Simulation summary

[HSE06 hybrid DFT] PbGa8Ti7O28 (P1, No. 1): magnetic moment = 0.00 μB per atom